Computed values

Task: estimate the HSE06 ΔSCF on r²SCAN+rVV10 geometries result for a surface Si atom (bonded to 3 Si, and to Ti of the adsorbate; 0.4 Å below the adsorbate-free surface's top heavy atom) beside intact adsorbed TiI4 on clean Si(100)-p(2×2) surface with asymmetric dimers (adsorbed at a surface density of 0.85 × 10¹⁴ per cm²) (remark: its lab check passed, but had no case like this; at best metastable, as a reacted form is lower; less sure, as electrons probably drifted into a level that the hole pulls down).
Answer: Si 2p3/2 BE (vs. E_vac of the adsorbate-free surface, one-point calibration to experiment) 103.99 eV and Si 2p3/2 relative binding energy (substrate line set to zero) -0.30 eV

Q: What does r²SCAN ΔSCF on r²SCAN+rVV10 geometries give for a Si atom (in SiH2; bonded to 2 H, and to 2 Si and 2 Ti of the surface) of reacted SiH3Cl (split into SiH3 (on Si and Ti) and Cl (on Ti)) on bare C54-TiSi2(001) (coverage 0.64 per nm²) (remark: its lab check passed, but had no case like this; the thin slab distorts; the surface is metastable, as it has a lower form; other products may be lower)?
A: The Si 2p3/2 binding energy (referenced to the Fermi level, calibrated to one measured line) is 99.99 eV, the Si 2p3/2 relative binding energy (substrate line set to zero) is 1.02 eV, the initial-state component of the Si 2p3/2 binding energy shift with respect to the substrate line is 0.60 eV and the final-state (screening) contribution to the Si 2p3/2 binding energy shift from the substrate line is 0.42 eV.

Task: estimate the PBEsol ΔSCF on r²SCAN+rVV10 geometries result for a Si atom (bonded to 2 H and N, and to 2 O of the surface) of intact adsorbed SiH3(NMe2) on monoclinic HfO₂(1̄11) hydroxylated to 2.3 bridged and 2.3 terminal OH groups/nm² (adsorbed at a surface density of 0.76 × 10¹⁴ per cm²) (remark: its lab check passed, but had no case like this).
Answer: Si 2p3/2 BE (vs. E_vac of the adsorbate-free surface, one-point calibration to experiment) 106.09 eV

Task: estimate the RPBE ΔSCF on r²SCAN+rVV10 geometries result for a Si atom (in ClSi; bonded to Cl, and to 2 N of the surface) of reacted SiCl2 (split into ClSi (on N and Ta) and Cl (on Ta)) on bare cubic TaN(100), distorted (coverage 0.65 per nm²) (remark: its lab check passed, but had no case like this; the thin slab distorts; the surface is metastable, as it has a lower form; includes a rearrangement of the slab; the slab is probably too thin, so it may be 0.4 eV off; other products may be lower).
Answer: Si 2p3/2 binding energy (referenced to the Fermi level, calibrated to one measured line) 100.47 eV

Q: What does r²SCAN ΔSCF on r²SCAN+rVV10 geometries give for a Si atom (in C3H9Si; bonded to 3 C, and to O of the surface) of reacted SiMe3Cl (split into C3H9Si (on O) and Cl (on Zn)) on clean wurtzite ZnO(101̄0) (adsorbed at a surface density of 0.75 × 10¹⁴ per cm²) (remark: its lab check passed, but had no case like this; other products may be lower)?
A: The Si 2p3/2 BE (vs. E_vac of the adsorbate-free surface, one-point calibration to experiment) is 106.12 eV.

Q: What does r²SCAN ΔSCF on r²SCAN+rVV10 geometries give for a surface Si atom (bonded to 3 N, and to O of the adsorbate; 0.3 Å below the adsorbate-free surface's top heavy atom; Si-N 1.61 to 1.81 Å, Si-adsorbate O 1.78 Å) beside intact adsorbed CO2 on clean β-Si₃N₄(0001) slab (adsorbed at a surface density of 0.67 × 10¹⁴ per cm²) (remark: its lab check passed, but had no case like this; the surface is metastable, as it has a lower form)?
A: The Si 2p3/2 BE (vs. E_vac of the adsorbate-free surface, one-point calibration to experiment) is 107.32 eV, the Si 2p3/2 relative binding energy (substrate line set to zero) is 0.51 eV, the initial-state component of the Si 2p3/2 binding energy shift with respect to the substrate line is 0.39 eV and the final-state (screening) contribution to the Si 2p3/2 binding energy shift from the substrate line is 0.12 eV.

Task: estimate the PBEsol ΔSCF on r²SCAN+rVV10 geometries result for a surface Si atom (bonded to Si and Ge, and to O of the adsorbate; 0.6 Å below the adsorbate-free surface's top heavy atom) beside reacted O3 (split into 3 × O (on Si)) on clean Si₀.₅Ge₀.₅(100)-p(2×2) with buckled dimers (adsorbed at a surface density of 0.82 × 10¹⁴ per cm²) (remark: one random arrangement of the alloy; other products may be lower; less sure, as electrons probably drifted into a level that the hole pulls down).
Answer: Si 2p3/2 BE (vs. E_vac of the adsorbate-free surface, one-point calibration to experiment) 105.30 eV and Si 2p3/2 relative binding energy (substrate line set to zero) 1.01 eV

Task: estimate the PBEsol ΔSCF on r²SCAN+rVV10 geometries result for a Si atom (in C4H12NO3Si; bonded to O, N and C, and to O of the surface) of the adsorbed product of the step O-SiMe2(NMe2)* + O3 → O-SiMe(NMe2)(OOOMe)* (earlier: SiMe2(NMe2)2 binds at O-H and loses NMe2 as HNMe2) on (101)-oriented α-cristobalite SiO₂ with a single-silanol surface concentration of 4.9 × 10¹⁴ cm⁻² (adsorbed at a surface density of 0.61 × 10¹⁴ per cm²) (remark: its lab check passed, but had no case like this; the product may have lower forms).
Answer: Si 2p3/2 BE (vs. E_vac of the adsorbate-free surface, one-point calibration to experiment) 107.22 eV and Si 2p3/2 relative binding energy (substrate line set to zero) -1.18 eV

Q: What does r²SCAN ΔSCF on r²SCAN+rVV10 geometries give for a Si atom (in C3H9Si; bonded to 3 C, and to Si of the surface) of reacted SiMe3(NHSiMe3) (split into C3H9Si (on Si) and C3H10NSi (on Si)) on pristine NiSi(010) in the Pnma setting with b as the smallest lattice parameter (adsorbed at a surface density of 0.44 × 10¹⁴ per cm²) (remark: its lab check passed, but had no case like this; the thin slab distorts; the surface is metastable, as it has a lower form; other products may be lower)?
A: The Si 2p3/2 binding energy (referenced to the Fermi level, calibrated to one measured line) is 99.59 eV, the Si 2p3/2 relative binding energy (substrate line set to zero) is 0.02 eV, the initial-state component of the Si 2p3/2 binding energy shift with respect to the substrate line is -1.01 eV and the final-state (screening) contribution to the Si 2p3/2 binding energy shift from the substrate line is 1.03 eV.

Task: estimate the r²SCAN ΔSCF on r²SCAN+rVV10 geometries result for a surface Si atom (bonded to 3 Co and 2 Si, and to I and Hf of the adsorbate; level with the adsorbate-free surface's top heavy atom; one of 2 alike) beside reacted HfI4 (split into HfI3 (on Co and Si) and I (on Co and Si)) on bare CoSi2(111), ending in a Si-Co-Si trilayer (coverage 0.91 per nm²) (remark: its lab check passed, but had no case like this; other products may be lower).
Answer: Si 2p3/2 binding energy (referenced to the Fermi level, calibrated to one measured line) 99.25 eV, Si 2p3/2 relative binding energy (substrate line set to zero) -0.14 eV, initial-state component of the Si 2p3/2 binding energy shift with respect to the substrate line -0.05 eV and final-state (screening) contribution to the Si 2p3/2 binding energy shift from the substrate line -0.09 eV

Task: estimate the r²SCAN ΔSCF on r²SCAN+rVV10 geometries result for a Si atom (bonded to H and 3 Cl) of intact adsorbed SiHCl3 on amorphous Al₂O₃ with 7.2 F atoms/nm² (adsorbed at a surface density of 0.90 × 10¹⁴ per cm²) (remark: its lab check passed, but had no case like this; one small patch, and a learned potential made the glass; the surface is metastable, as it has a lower form; at best metastable, as a reacted form is lower).
Answer: Si 2p3/2 BE (vs. E_vac of the adsorbate-free surface, one-point calibration to experiment) 109.64 eV

Q: What does r²SCAN ΔSCF on r²SCAN+rVV10 geometries give for a Si atom (in a molecule with no bond to the surface; bonded to N and 3 C; one of 2 alike) of intact adsorbed SiMe3(NHSiMe3) on adsorbate-free Ir(111) (adsorbed at a surface density of 0.98 × 10¹⁴ per cm²) (remark: its lab check passed, but had no case like this; at best metastable, as a reacted form is lower)?
A: The Si 2p3/2 binding energy (referenced to the Fermi level, calibrated to one measured line) is 99.73 eV.

Task: estimate the RPBE ΔSCF on r²SCAN+rVV10 geometries result for a Si atom (in ClH2Si; bonded to 2 H and Cl, and to 3 Ta of the surface) of the adsorbed product of the step SiH2Cl2 → SiH2Cl* + Cl* on bare Ta(110) (coverage 0.81 per nm²) (remark: its lab check passed, but had no case like this; the product may have lower forms).
Answer: Si 2p3/2 binding energy (referenced to the Fermi level, calibrated to one measured line) 100.11 eV

Task: estimate the r²SCAN ΔSCF on r²SCAN+rVV10 geometries result for a Si atom (in SiH3; bonded to 3 H, and to O of the surface) of reacted SiH3Cl (split into SiH3 (on O) and Cl (on Zr)) on bare m-ZrO₂(1̄11) surface (adsorbed at a surface density of 0.75 × 10¹⁴ per cm²) (remark: its lab check passed, but had no case like this; other products may be lower).
Answer: Si 2p3/2 BE (vs. E_vac of the adsorbate-free surface, one-point calibration to experiment) 106.37 eV

Q: What does r²SCAN ΔSCF on r²SCAN+rVV10 geometries give for a Si atom (in SiH3; bonded to 3 H, and to Ge of the surface) of reacted SiH3Cl (split into SiH3 (on Ge) and Cl (on Ge)) on clean Ge(100)-p(2×2) surface with asymmetric dimers (adsorbed at a surface density of 0.78 × 10¹⁴ per cm²) (remark: its lab check passed, but had no case like this; other products may be lower)?
A: The Si 2p3/2 BE (vs. E_vac of the adsorbate-free surface, one-point calibration to experiment) is 104.89 eV.